Calculated properties

GeSiON2 in Cm / DFT-r2SCAN / Ge 4s electron count per atom (filled states) 0.7 / band center ε_4s − E_VBM of occupied Ge states -9.40 eV / Ge 4p electron count per atom (filled states) 1.1 / band center ε_4p − E_VBM of occupied Ge states -4.50 eV / Si 3p electron count per atom (filled states) 1.0 / band center ε_3p − E_VBM of occupied Si states -4.96 eV
CrLuO₆Po in P-31c, trigonal / r2SCAN shifted to the HSE06 gap / ordinary-ray index of refraction at a wavelength of 589 nm 4.03 / index of refraction along c at a wavelength of 589 nm 2.32
C10H8N2O3S in P-1 / r2SCAN+rVV10 / energy offset between the first and second valence bands 0.00 eV
Ba₂Cu₂PuS₅ in C2/m, monoclinic / DFT-r2SCAN / computed minimum direct band gap 0.39 eV / computed band gap with SOC 0.28 eV